## monoclinic BiSbSi<sub>2</sub>O<sub>7</sub> (C2, monoclinic)
DFT-HSE06 results
remark: doubtful: the cell and its end members may not have kept one structure
formation energy referenced to the C2/m phases of Bi<sub>2</sub>Si<sub>2</sub>O<sub>7</sub> and Sb<sub>2</sub>Si<sub>2</sub>O<sub>7</sub>: -5.353 meV per atom